DFT results

1. Ir8CoRu (P4/m): MACE-MPA-0 (machine-learned potential) polycrystalline shear modulus in the Voigt-Reuss-Hill approximation 219.1 GPa, Young's modulus (Voigt–Reuss–Hill average) 554.4 GPa, maximum zone-centre phonon frequency ω_max of the modelled cell 192.0 cm⁻¹, formation energy referenced to the I4/m phases of Ir4Co and Ir4Ru 8.464 meV/atom, ν_VRH 0.265, polycrystalline P-wave velocity 5.853 km/s
2. CdZn4Se4Te (Imm2): PBEsol polycrystalline shear modulus in the Voigt-Reuss-Hill approximation 23.84 GPa, Young's modulus (Voigt–Reuss–Hill average) 63.03 GPa, ν_VRH 0.322, polycrystalline P-wave velocity 4.044 km/s, transverse wave speed c_T in a polycrystalline solid 2.074 km/s
3. KInS (potassium indium sulfide) (Cmcm, No. 63): PET-MAD-S 1.6 (machine-learned potential) polycrystalline shear modulus in the Voigt-Reuss-Hill approximation 12.37 GPa, Young's modulus (Voigt–Reuss–Hill average) 31.71 GPa, ν_VRH 0.282, polycrystalline P-wave velocity 3.410 km/s, transverse wave speed c_T in a polycrystalline solid 1.878 km/s, Debye temperature from elastic constants 202.0 K
4. Ti3WAl4 intermetallic (C2/m, No. 12): EAM (force field) polycrystalline shear modulus in the Voigt-Reuss-Hill approximation 25.12 GPa, Young's modulus (Voigt–Reuss–Hill average) 69.33 GPa, ν_VRH 0.380, polycrystalline P-wave velocity 4.999 km/s, transverse wave speed c_T in a polycrystalline solid 2.197 km/s, Debye temperature from elastic constants 285.2 K
5. Nb6IrAl intermetallic (Pm-3, No. 200): PET-OMat-S (machine-learned potential) polycrystalline shear modulus in the Voigt-Reuss-Hill approximation 78.49 GPa, Young's modulus (Voigt–Reuss–Hill average) 205.1 GPa, elastic constant C11 319.4 GPa, elastic constant C12 105.7 GPa, elastic constant C44 63.72 GPa, ν_VRH 0.307
6. Hg8SeTe7 (P3m1, No. 156): Stillinger-Weber (force field) polycrystalline shear modulus in the Voigt-Reuss-Hill approximation 14.83 GPa, Young's modulus (Voigt–Reuss–Hill average) 39.92 GPa, elastic constant C11 64.32 GPa, elastic constant C12 34.52 GPa, elastic constant C13 31.23 GPa, elastic constant C33 67.29 GPa
7. Co4Al4SiGe (C2/m, No. 12): PET-OMat-S (machine-learned potential) polycrystalline shear modulus in the Voigt-Reuss-Hill approximation 84.91 GPa, Young's modulus (Voigt–Reuss–Hill average) 214.3 GPa, maximum zone-centre phonon frequency ω_max of the modelled cell 379.3 cm⁻¹, formation energy referenced to the P-3m1 phases of Co2Al2Si and Co2Al2Ge 1.618 meV/atom, ν_VRH 0.262, polycrystalline P-wave velocity 6.885 km/s
8. Ti4Zn (I4/mmm): SevenNet-l3i5 (machine-learned potential) polycrystalline shear modulus in the Voigt-Reuss-Hill approximation 14.99 GPa, Young's modulus (Voigt–Reuss–Hill average) 43.09 GPa, elastic constant C11 127.8 GPa, elastic constant C12 102.0 GPa, elastic constant C13 114.9 GPa, elastic constant C33 128.6 GPa
9. SrAu4Sb (strontium gold antimonide) (F-43m, No. 216): PET-OMat-S (machine-learned potential) polycrystalline shear modulus in the Voigt-Reuss-Hill approximation 18.48 GPa, Young's modulus (Voigt–Reuss–Hill average) 51.53 GPa, elastic constant C11 100.3 GPa, elastic constant C12 71.51 GPa, elastic constant C44 21.86 GPa, ν_VRH 0.394
10. Mo5Pt intermetallic (Cmmm, No. 65): PET-MAD-S 1.6 (machine-learned potential) polycrystalline shear modulus in the Voigt-Reuss-Hill approximation 60.18 GPa, Young's modulus (Voigt–Reuss–Hill average) 164.9 GPa, ν_VRH 0.370, polycrystalline P-wave velocity 4.944 km/s, transverse wave speed c_T in a polycrystalline solid 2.243 km/s, Debye temperature from elastic constants 301.2 K
11. wolframite-type MgMoO4: PBEsol polycrystalline shear modulus in the Voigt-Reuss-Hill approximation 38.40 GPa, Young's modulus (Voigt–Reuss–Hill average) 105.4 GPa, ν_VRH 0.372, polycrystalline P-wave velocity 6.336 km/s, transverse wave speed c_T in a polycrystalline solid 2.860 km/s
12. Ba2CrNbO6 (Fm-3m): MACE-MPA-0 (machine-learned potential) (remark: not the ground state) polycrystalline shear modulus in the Voigt-Reuss-Hill approximation 83.51 GPa, Young's modulus (Voigt–Reuss–Hill average) 211.3 GPa, elastic constant C11 249.8 GPa, elastic constant C12 100.3 GPa, elastic constant C44 89.92 GPa, ν_VRH 0.265
13. MgGeTe2 (R-3m, No. 166): PET-OMat-S (machine-learned potential) polycrystalline shear modulus in the Voigt-Reuss-Hill approximation 26.69 GPa, Young's modulus (Voigt–Reuss–Hill average) 67.25 GPa, elastic constant C11 82.73 GPa, elastic constant C12 25.17 GPa, elastic constant C13 32.20 GPa, elastic constant C33 75.47 GPa
14. CsCd2GaSe4 (cesium cadmium gallium selenide) (I-42m, No. 121): SevenNet-0 (machine-learned potential) polycrystalline shear modulus in the Voigt-Reuss-Hill approximation 9.26 GPa, Young's modulus (Voigt–Reuss–Hill average) 25.31 GPa, maximum zone-centre phonon frequency ω_max of the modelled cell 230.0 cm⁻¹, ν_VRH 0.366, polycrystalline P-wave velocity 2.982 km/s, transverse wave speed c_T in a polycrystalline solid 1.369 km/s
15. CdPbSb2 (cadmium lead antimonide) (I-42d, No. 122): MACE-MPA-0 (machine-learned potential) polycrystalline shear modulus in the Voigt-Reuss-Hill approximation 10.31 GPa, Young's modulus (Voigt–Reuss–Hill average) 28.51 GPa, elastic constant C11 45.39 GPa, elastic constant C12 35.79 GPa, elastic constant C13 38.02 GPa, elastic constant C33 55.14 GPa
16. YRu2Ga2C (yttrium ruthenium gallium carbide) (P4/mmm, No. 123): PET-OMat-S (machine-learned potential) polycrystalline shear modulus in the Voigt-Reuss-Hill approximation 90.90 GPa, Young's modulus (Voigt–Reuss–Hill average) 228.4 GPa, elastic constant C11 343.5 GPa, elastic constant C12 101.1 GPa, elastic constant C13 82.09 GPa, elastic constant C33 223.3 GPa
17. TaWGe2Si2 (Cmmm, No. 65): PET-OMAD-S (machine-learned potential) polycrystalline shear modulus in the Voigt-Reuss-Hill approximation 131.0 GPa, Young's modulus (Voigt–Reuss–Hill average) 317.1 GPa, ν_VRH 0.210, polycrystalline P-wave velocity 5.771 km/s, transverse wave speed c_T in a polycrystalline solid 3.497 km/s, Debye temperature from elastic constants 470.5 K
18. La2NSeF (C2/m, No. 12): PET-MAD-S 1.6 (machine-learned potential) polycrystalline shear modulus in the Voigt-Reuss-Hill approximation 28.55 GPa, Young's modulus (Voigt–Reuss–Hill average) 74.29 GPa, ν_VRH 0.301, polycrystalline P-wave velocity 4.145 km/s, transverse wave speed c_T in a polycrystalline solid 2.212 km/s, Debye temperature from elastic constants 261.8 K
19. Mo3Al5 intermetallic (Cmmm, No. 65): PET-OMAD-S (machine-learned potential) polycrystalline shear modulus in the Voigt-Reuss-Hill approximation 72.19 GPa, Young's modulus (Voigt–Reuss–Hill average) 188.3 GPa, ν_VRH 0.305, polycrystalline P-wave velocity 6.579 km/s, transverse wave speed c_T in a polycrystalline solid 3.488 km/s, Debye temperature from elastic constants 472.8 K
20. IrPdIn (C2/m): MACE-MPA-0 (machine-learned potential) polycrystalline shear modulus in the Voigt-Reuss-Hill approximation 51.75 GPa, Young's modulus (Voigt–Reuss–Hill average) 140.3 GPa, ν_VRH 0.355, polycrystalline P-wave velocity 4.079 km/s, transverse wave speed c_T in a polycrystalline solid 1.933 km/s, Debye temperature from elastic constants 254.2 K
21. CsTlO2 (R-3m): PBEsol polycrystalline shear modulus in the Voigt-Reuss-Hill approximation 25.91 GPa, Young's modulus (Voigt–Reuss–Hill average) 70.05 GPa, elastic constant C11 120.5 GPa, elastic constant C12 79.10 GPa, elastic constant C13 44.22 GPa
22. wurtz-stannite AgCd2GaSe4: MACE-MPA-0 (machine-learned potential) polycrystalline shear modulus in the Voigt-Reuss-Hill approximation 14.07 GPa, Young's modulus (Voigt–Reuss–Hill average) 37.96 GPa, ν_VRH 0.349, polycrystalline P-wave velocity 3.381 km/s, transverse wave speed c_T in a polycrystalline solid 1.628 km/s, Debye temperature from elastic constants 179.2 K
23. Ba8CuAu3 intermetallic (C2/m, No. 12): PET-MAD-S 1.6 (machine-learned potential) polycrystalline shear modulus in the Voigt-Reuss-Hill approximation 10.24 GPa, Young's modulus (Voigt–Reuss–Hill average) 26.42 GPa, maximum zone-centre phonon frequency ω_max of the modelled cell 102.8 cm⁻¹, formation energy referenced to the I4/mmm phases of Ba2Cu and Ba2Au -1.838 meV/atom, ν_VRH 0.290, polycrystalline P-wave velocity 2.430 km/s
24. Ba2TeSe2S (P1, No. 1): PBEsol polycrystalline shear modulus in the Voigt-Reuss-Hill approximation 11.20 GPa, Young's modulus (Voigt–Reuss–Hill average) 30.26 GPa, maximum zone-centre phonon frequency ω_max of the modelled cell 336.1 cm⁻¹, ν_VRH 0.351, polycrystalline P-wave velocity 3.128 km/s, transverse wave speed c_T in a polycrystalline solid 1.499 km/s
25. Li2MgGeTe4 (I-4, No. 82): LDA polycrystalline shear modulus in the Voigt-Reuss-Hill approximation 8.95 GPa, Young's modulus (Voigt–Reuss–Hill average) 24.39 GPa, elastic constant C11 36.96 GPa, elastic constant C12 23.69 GPa, elastic constant C13 26.58 GPa
26. CsHgBiBr3Cl3 (P1, No. 1): PBEsol (remark: doubtful: it relaxed to a cell whose proportions differ from the given one's by over 8%) polycrystalline shear modulus in the Voigt-Reuss-Hill approximation 3.34 GPa, Young's modulus (Voigt–Reuss–Hill average) 8.93 GPa, ν_VRH 0.337, polycrystalline P-wave velocity 1.781 km/s, transverse wave speed c_T in a polycrystalline solid 0.883 km/s
27. Sn2Ge4Se2TeS3 (Cm): r2SCAN (remark: doubtful: it relaxed to a cell whose proportions differ from the given one's by over 8%) polycrystalline shear modulus in the Voigt-Reuss-Hill approximation 14.67 GPa, Young's modulus (Voigt–Reuss–Hill average) 37.46 GPa, maximum zone-centre phonon frequency ω_max of the modelled cell 268.1 cm⁻¹, formation energy referenced to the P3m1 phases of SnGe2SeTe2 and SnGe2SeS2 16.32 meV/atom, ν_VRH 0.277, polycrystalline P-wave velocity 3.067 km/s
28. NaAuPbTe2 (sodium gold lead telluride) (P2/c, No. 13): PET-MAD-S 1.6 (machine-learned potential) polycrystalline shear modulus in the Voigt-Reuss-Hill approximation 9.36 GPa, Young's modulus (Voigt–Reuss–Hill average) 25.05 GPa, ν_VRH 0.338, polycrystalline P-wave velocity 2.339 km/s, transverse wave speed c_T in a polycrystalline solid 1.158 km/s, Debye temperature from elastic constants 121.3 K
29. SrInF5 (P-1): PBEsol polycrystalline shear modulus in the Voigt-Reuss-Hill approximation 26.97 GPa, Young's modulus (Voigt–Reuss–Hill average) 68.38 GPa, ν_VRH 0.268, polycrystalline P-wave velocity 4.357 km/s, transverse wave speed c_T in a polycrystalline solid 2.454 km/s
30. chalcopyrite ZnGeSb2 (I-42d, No. 122): PET-OMAD-S (machine-learned potential) polycrystalline shear modulus in the Voigt-Reuss-Hill approximation 24.76 GPa, Young's modulus (Voigt–Reuss–Hill average) 63.65 GPa, elastic constant C11 70.69 GPa, elastic constant C12 38.66 GPa, elastic constant C13 38.56 GPa, elastic constant C33 71.47 GPa
31. KLi2PS4 (I-42m): SevenNet-0 (machine-learned potential) polycrystalline shear modulus in the Voigt-Reuss-Hill approximation 10.19 GPa, Young's modulus (Voigt–Reuss–Hill average) 26.46 GPa, elastic constant C11 39.13 GPa, elastic constant C12 19.60 GPa, elastic constant C13 14.85 GPa, elastic constant C33 26.22 GPa
32. CrNi5 intermetallic (Cmmm, No. 65): MACE-MPA-0 (machine-learned potential) polycrystalline shear modulus in the Voigt-Reuss-Hill approximation 106.0 GPa, Young's modulus (Voigt–Reuss–Hill average) 271.7 GPa, ν_VRH 0.282, polycrystalline P-wave velocity 6.355 km/s, transverse wave speed c_T in a polycrystalline solid 3.501 km/s, Debye temperature from elastic constants 521.4 K